First-principles data

compound  symmetry  system  theory  calculated energy gap [eV]
Ba<sub>4</sub>PdAu  C2/c, no. 15  (0 0 1)-oriented surface, 9.5 Å thin film  HSE06  0.00
Ag<sub>5</sub>Al<sub>3</sub>  R3m, no. 160  (11-20)-oriented surface, 4.4 Å thin film  HISS  0.00